Ag6Al (R-3) by EAM (force field) -> G_Hill 29.97 GPa, isotropic Young's modulus in the Voigt–Reuss–Hill (VRH) scheme 81.67 GPa, C11 149.7 GPa, C12 78.76 GPa, C13 69.15 GPa, C33 158.7 GPa
intermetallic Nb3V3CoRh (R3) by PET-OMat-S (machine-learned potential) -> G_Hill 82.19 GPa, isotropic Young's modulus in the Voigt–Reuss–Hill (VRH) scheme 216.7 GPa, highest Γ-point phonon frequency of the simulation cell 321.3 cm-1, E_mix (ref. Nb6CoRh and V6CoRh, both Pm-3) 58.28 meV atom⁻¹, VRH Poisson's ratio 0.318, speed of sound (longitudinal, polycrystalline) 6.134 km/s